First-principles data

Q: What does PET-OMat-S (machine-learned potential) give for hexagonal NpN (P63mc) (remark: without LO-TO splitting)?
A: The highest Γ-point phonon frequency is 379 cm^-1.

Task: estimate the GGA-PBEsol result for a free-standing 2D crystal of SnS2 (under an in-plane biaxial strain of -1.2%) (remark: without LO-TO splitting).
Answer: highest Γ-point phonon frequency 365 cm^-1